First-principles data

Calculations on MgMoRh6 (P4/mmm) with r2SCAN yield a free-carrier plasma energy without interband screening of 5.23 eV, a lowest principal unscreened plasma frequency of 5.07 eV, a lowest bulk plasmon energy of 9.88 eV, a plasmonic quality factor −ε_1/ε_2 at 633 nm of 0.38, a solar absorptance of an opaque sample of 27 % and a T_lum (film thickness 10 nm) of 8 %.
Calculations on Na4O8Rh3Tl (R-3m, #166) with r2SCAN+SOC yield a spin splitting of the valence band of 0.00 meV, a spin-splitting coefficient α_VB of 0.00 eV Å, a spin-orbit-induced spin splitting in the conduction band of 0.00 meV and a CB spin-splitting coefficient α of 0.00 eV Å.
With r2SCAN+rVV10, we obtain for KLiTe3Ti (P2_1/m, #11) a Te 5p orbital occupancy per atom of 4.7 and a centre of gravity of the occupied Te 5p states with respect to the top of the valence band of -2.43 eV.
Calculations on RbBe2MnCl8 (P-1) with r2SCAN+U+rVV10 yield a m(Mn) of 3.90 Bohr magnetons.
Calculations on Co6Mn5Ti (Immm, #71) with r2SCAN yield a 11 component of the elastic stiffness tensor in Voigt notation of 347 GPa, a 12 component of the elastic stiffness tensor in Voigt notation of 140 GPa, a 13 component of the elastic stiffness tensor in Voigt notation of 97.1 GPa, a 22 component of the elastic stiffness tensor in Voigt notation of 305 GPa, a 23 component of the elastic stiffness tensor in Voigt notation of 138 GPa and a 33 component of the elastic stiffness tensor in Voigt notation of 344 GPa.
Calculations on YbZn2 (Imma, #74) with r2SCAN yield an Yb 5d PDOS at E_F (states/eV/Yb atom) of 0.86, an Yb 4f PDOS at E_F (states/eV/Yb atom) of 1.01 and a Zn 3d PDOS at E_F (states/eV/Zn atom) of 0.008.
Calculations on Sc4Ni2Ga5 (P2/m) with r2SCAN yield a free-carrier plasma energy without interband screening of 4.08 eV, a lowest principal unscreened plasma frequency of 2.89 eV, a lowest bulk plasmon energy of 14.19 eV, a plasmonic quality factor −ε_1/ε_2 at 633 nm of 0.26, a solar absorptance of an opaque sample of 38 % and a T_lum (film thickness 10 nm) of 29 %.
Calculations on Nb2FeSi3 (P63/mmc) with r2SCAN yield an absorption cross section per unit volume of a small sphere in water from 400 to 700 nm of 7.9 μm²/μm³ and an absorption cross section per unit volume of a small sphere in water from 700 to 1350 nm of 4.3 μm²/μm³.
With r2SCAN, we obtain for Sr3Pd7Sb2 (P2/m) a bulk resistivity times mean free path along the axis where the product is largest of 37.6 ×10⁻¹⁶ Ω m².
With r2SCAN, we obtain for Ga3Ge2Mg3Zn (P-62m, #189) an imaginary dielectric function ε_2 (interband only) at 3 eV of 22 and an imaginary dielectric function ε_2 (interband only) at 5 eV of 4.4.
Calculations on Ga2SbTi5 (I4/mcm, #140) with r2SCAN yield a bulk resistivity times mean free path along the axis where the product is largest of 24.4 ×10⁻¹⁶ Ω m² and a current spin polarization of 11 %.
Calculations on BrO2SrTl (P2_1/m, #11) with r2SCAN+rVV10 yield a ⟨q_Bader⟩(Tl) of 1.46 e, a ⟨q_Bader⟩(Sr) of 1.62 e, a ⟨q_Bader⟩(Br) of -0.73 e and a ⟨q_Bader⟩(O) of -1.18 e.